First-principles data

crystal, space group, system, theory, remark, result, lab value
BaRuIrGe2, I-4m2, "(100) surface, 8.5 Å film", GGA-PBEsol, -, vacuum work function 3.83 eV, -
Al2GaIn4As7, P1, "neutral antisite Al on the As sublattice (Al_As) (site 7 of 7), 28-atom cell, from the pure elements", vdW-DF-C09, doubtful: it includes the strain energy of another functional's geometry, E_form 2.89 eV, -
Ca3Ba3As2P4, P-62m, -, PET-OMat-S+D3(BJ) (machine-learned potential), -, bulk elastic modulus 45 GPa, -
Ni4TaP2, P42/mnm, -, HSE, -, D(E) averaged from about 0.4 eV below to about 0.4 eV above E_F 0.416 states/eV per atom, -
Al3Pt2, P-3m1, "neutral vacancy on the Pt sublattice (V_Pt), 45-atom cell, Pt-rich", PET-OMAD-S (machine-learned potential), -, E_form 3.16 eV, -
Ag2SiS3 (100), Cmc21, 11.4 Å film, HSE, -, average nearest-neighbor distance ⟨d_NN⟩ 2.242 Å; distance between the top and bottom atomic planes of the slab 9.570 Å; shortest nearest-neighbor distance 2.073 Å, -
YLaO3, Imma, "Ca-on-La substitution (Ca_La), 1 in 6", vdW-DF-cx, -, net μ_spin per cell 0.910 μB; largest local magnetic moment (spin contribution) 0.473 μB, -
Ti2Mo2C3, P-1, -, r²SCAN, -, calculated energy band gap 0.00 eV, -
hexagonal Pd2Ge, P-62m, -, r²SCAN, -, D(E) averaged from about 0.4 eV below to about 0.4 eV above E_F 0.229 states/eV per atom, -
ZnHgC4N4S4, P1, "Te-on-S substitution (Te_S), 1 in 8", GGA-PBEsol, doubtful: it relaxed to a cell whose proportions differ from the given one's by over 8%, substitution energy E_sub 0.75 eV, -
BiSbSi3S9, P63, -, r²SCAN, -, formation energy from the elements -0.51 eV atom⁻¹, -
Zn2CdBe2Se5, R3m, "neutral vacancy on the Se sublattice (V_Se) (next to 4 Zn), 40-atom cell", r²SCAN, -, calculated maximum bandgap in the neighbourhood of the Fermi energy 1.364 eV; calculated energy of the lowest unoccupied state relative to the highest occupied state 1.364 eV, -
Cu4Au (110), I4/m, 12.4 Å film, r²SCAN, -, surface energy per unit area 1.72 J m-2, Cu0.8Au0.2 (alloy): mean surface energy = 1.16 J/m² (1123 K)
Hg6CdSeS6, Imm2, -, HSE, -, hole effective mass (harmonic mean over directions) 0.133 m0, -
Ta2TiZrSi8, Amm2, "neutral vacancy on the Ta sublattice (V_Ta), 36-atom cell, from the pure elements", r2SCAN+SOC, doubtful: it includes the strain energy of another functional's geometry, E_form 1.03 eV, -
PdK2F4 (110), C2/m, 10.0 Å film, HSE, -, electron affinity 1.72 eV, -
GaMo2C, R3m, -, r²SCAN, -, D(E) averaged from about 0.4 eV below to about 0.4 eV above E_F 0.526 states/eV per atom, -
GaIrRuV, F-43m, -, MACE-MPA-0 (machine-learned potential), -, bulk elastic modulus 243 GPa, -
AlZnCa4 (110), P4/mmm, 5.2 Å film, HSE, -, vacuum work function 2.79 eV, -
Al12Mo2NbTi, I4/mmm, "neutral antisite Nb on the Al sublattice (Nb_Al) (next to 8 Al, 2 Mo, 1 Nb and 1 Ti), 32-atom cell, from the pure elements", mBEEF, doubtful: it includes the strain energy of another functional's geometry, E_form 1.45 eV, -
AlMn2Si, -, "(100) slab, about 8 Å thick (on the ordered crystal's own axes), with Ga for the outermost Al", PBEsol+DMFT, -, largest long-lived d-shell local moment in the paramagnetic state 2.825 μB; largest instantaneous d-shell magnetic moment 3.132 μB, -
Li2MgSiS4, I-42m, -, DFT-LDA, -, formation energy from the elements -1.26 eV atom⁻¹, -
Ga6Ag5Mg (010), C2/m, 13.2 Å film, r²SCAN, -, surface energy per unit area 0.73 J m-2, -
ZrCo2Al, Fm-3m, -, r²SCAN, -, D(E) averaged from about 0.2 eV below to about 0.2 eV above E_F 0.326 states/eV per atom; Fermi velocity averaged over the Fermi surface 4.345 10⁵ m/s; spin polarization P close to the Fermi level 96.73 %; largest local magnetic moment (spin contribution) 0.794 μB, -